Simulation summary

With transition-state theory on optB88-vdW//r2SCAN+rVV10, we obtain for the reaction [C5H7O2]* + MoOF4 → F* + [C5H7O2]MoOF3 at a full inhibitor layer of acetylacetone (enol) (bound by Hacac + NH2* → C5H7O2* + NH3; 3.4 per nm²) on amorphous Si₃N₄ with 4.3 NH₂ and 4.3 NH per 100 Å² of surface (1.16 nm² cell, gas at 10 Pa) (remark: not checked against measurements; its edge-sharing tetrahedra may be unusually reactive; one patch of a glass that a learned potential made; the slab has a lower form; with estimated vibrations) a log10 of the rate constant from the adsorbed state in s⁻¹ at 400 °C of -10.8.
Calculations on the reaction O-H* + Ru(cymene)(chd) → O-Ru(chd)(cymene·H)* (Ru(cymene)(chd) = (1,3-cyclohexadiene)(p-cymene)ruthenium) at a full inhibitor layer of acetic acid (bound by AcOH + OH* → C2H3O2* + H2O; 3.4 per nm²) on amorphous SiO₂ with 4.1 OH/nm² (1.45 nm² cell, gas at 10 Pa) with transition-state theory on optB88-vdW//r2SCAN+rVV10 (remark: not checked against measurements; an unconfirmed saddle; one patch of a glass that a learned potential made; the slab has a lower form; with estimated vibrations) yield a log10 of the rate constant from the adsorbed state in s⁻¹ at 250 °C of -13.2.
Calculations on the reaction O-H* + Mo(PhEt)2 → O-Mo(PhEt)(PhEt·H)* (Mo(PhEt)2 = bis(ethylbenzene)molybdenum) at a full inhibitor layer of ethanol (bound by EtOH + OH* → C2H5O* + H2O; 5.4 per nm²), less one molecule per cell, on amorphous Al2O3 with 7.2 OH per nm² (1.11 nm² cell, gas at 10 Pa) with transition-state theory on optB88-vdW//r2SCAN+rVV10 (remark: not checked against measurements; a spectator ligand has slipped on or left its metal; an unconfirmed saddle; crowded by its periodic images; one patch of a glass that a learned potential made; the slab has a lower form; with estimated vibrations) yield a log10 of the rate constant from the adsorbed state in s⁻¹ at 250 °C of -11.6.
Calculations on the reaction butanal → butanal* (bound by its C and its O) on amorphous HfO2 with 6.7 OH per nm² (1.19 nm² cell, gas at 10 Pa) with transition-state theory on HSE06-D3(BJ)//r2SCAN+rVV10 (remark: r2SCAN+rVV10 missed its lab check on sticking probabilities; one patch of a glass that a learned potential made; with estimated vibrations) yield a log10 of the rate constant from the adsorbed state in s⁻¹ at 250 °C of 8.0.
With transition-state theory on optB88-vdW//r2SCAN+rVV10, we obtain for the reaction [C4H7O]* + Ru(chd)(CO)3 → [C4H7O]Ru(chd)(CO)2* + CO (Ru(chd)(CO)3 = tricarbonyl(1,3-cyclohexadiene)ruthenium) at a full inhibitor layer of butanal (bound by butanal → C4H7O* + ½ H2; 3.8 per nm²), less one molecule per cell, on bare Ru(0001) surface (1.57 nm² cell, gas at 10 Pa) (remark: not checked against measurements; from a constrained structure, not a true saddle; the top may be a constrained point on the way into the layer; with estimated vibrations) a log10 of the rate constant from the adsorbed state in s⁻¹ at 250 °C of 5.2.